Simulation summary

BaMgAsH (space group P4/nmm) by r²SCAN+D3(BJ) → harmonic mean of the directional hole effective masses 0.602 m_e